FeSi-type RuSi, neutral ruthenium-site vacancy, supercell of 32 atoms, under silicon-rich conditions by DFT (PBE) => defect formation energy 0.31 eV
tetragonal Al₃PAs₂ in I4̄m2, tetragonal, neutral arsenic-on-aluminum antisite defect (next to 4 As), 54-atom supercell, referenced to the pure elements by DFT (PBE) (remark: doubtful: it includes the strain energy of another functional's geometry) => defect formation energy 2.39 eV